{"compound": "Ti-Mo-Co-Ga compound TiMoCo3Ga3", "space_group": "P-4m2", "method": "PET-OMat-S (machine-learned potential)", "frequency of the lowest Γ-point optical mode (negative values denote imaginary frequencies) [1/cm]": 68.59}
{"compound": "GeF4", "space_group": "C2/c", "system": "+1% biaxial strain in the (010) plane", "method": "vdW-DF-cx", "CBM effective mass [m₀]": 0.97}